## PtCoNi2Ge4 (Pm)
LAK results
remark: doubtful: it includes the strain energy of another functional's geometry
energy of mixing from PtNi3Ge4 and PtCo3Ge4 in the Pm structure: -13.87 meV/atom